Calculations on O2 on Si-terminated Mo5Si3(110) with RPBE//rev-vdW-DF2 (remark: the same calculation in rev-vdW-DF2 missed its lab check; some starts fell apart, so it may be short-lived) yield an adsorption energy (negative values indicate binding) of -2.19 eV and a formation energy ΔEf with respect to gaseous H2O and H2 of 2.53 eV.

Calculations on EtOH adsorbed on TiN(111), with a full layer of O in the places of the next N (coverage 1.08 per nm², intact) with r2SCAN+rVV10 (remark: not checked against measurements; an idealized termination) yield an E_ads (negative for stable adsorption) of -0.54 eV.

With RPBE-D3//r2SCAN+rVV10, we obtain for MoF6 adsorbed on clean Ge(100)-(2×2), primitive cell, buckled dimers (coverage 0.78 per nm², intact) (remark: the same calculation in r2SCAN+rVV10 missed its lab check; partly dissociated, with a bond stretched by over 18%; the gap nearly closes, so it's sensitive to the cell and method) an E_ads (negative for stable adsorption) of -1.30 eV.

Calculations on SbMe3 adsorbed on α-cristobalite SiO2(101) with 4.9 single silanols per nm² (coverage 0.61 per nm², intact) with r2SCAN+rVV10 (remark: this method missed its lab check) yield an E_ads (negative for stable adsorption) of -0.49 eV.

With rev-vdW-DF2, we obtain for MoOI3 on the (321) surface of molybdenum (remark: this method missed its lab check; a pose with a barely broken bond is lower; some starts fell apart, so it may be short-lived) an adsorption energy (negative values indicate binding) of -7.51 eV and a formation energy ΔEf with respect to solid molybdenum and gaseous HI, H2O and H2 of -8.25 eV.

Calculations on H2O at the clean hexagonal La2O3(0001) surface (coverage 0.83 per nm², intact) with r2SCAN+rVV10 yield an E_ads (negative for stable adsorption) of -0.70 eV.

Calculations on CF2 adsorbed on Si(111) with monolayer CH3 termination of the top Si atoms (coverage 0.87 per nm², intact) with r2SCAN+rVV10 (remark: not checked against measurements; at best metastable, as a reacted form is lower in r2SCAN+rVV10) yield an E_ads (negative for stable adsorption) of -0.16 eV.

With HSE06-D3//r2SCAN+rVV10, we obtain for SiH3(NiPr2) adsorbed on hydroxylated monoclinic HfO2(-111), with 2.3 terminal OH and 2.3 bridging OH per nm² (coverage 0.76 per nm², intact) (remark: not checked against measurements) an E_ads (negative for stable adsorption) of -1.29 eV.

With rev-vdW-DF2//r2SCAN+rVV10, we obtain for CO adsorbed at the bare (010) face of β-Ga2O3 (coverage 0.73 per nm², intact) (remark: the surface is metastable, as it has a lower form; a bond of the surface opens) an E_ads (negative for stable adsorption) of -1.39 eV.

Calculations on AlH3(N(CH3)3) adsorbed on Al/Ni-terminated NiAl(110) precovered with 4.3 CO per nm² (0.94 nm² cell) with optB88-vdW//rev-vdW-DF2 (remark: the same calculation in rev-vdW-DF2 missed its lab check on clean surfaces) yield an adsorption energy (negative values indicate binding) of -2.03 eV and a ΔE_ads relative to the clean surface (positive = weaker adsorption) of -0.20 eV.

Calculations on NO adsorbed on Si-terminated CoSi2(111) with 16.1 × 10¹⁴ atoms/cm² of predeposited Si (1.12 nm² cell) with r2SCAN+rVV10//rev-vdW-DF2 (remark: the same calculation in rev-vdW-DF2 missed its lab check on clean surfaces) yield an adsorption energy (negative values indicate binding) of -1.10 eV and a ΔE_ads relative to the clean surface (positive = weaker adsorption) of 0.60 eV.

Calculations on CH3CH(CH3)CH(CH3)CH3 on the (0001) surface of ruthenium with optB88-vdW//rev-vdW-DF2 (remark: the same calculation in rev-vdW-DF2 missed its lab check) yield an adsorption energy (negative values indicate binding) of -0.81 eV and a formation energy ΔEf with respect to gaseous CH4 and H2 of 2.36 eV.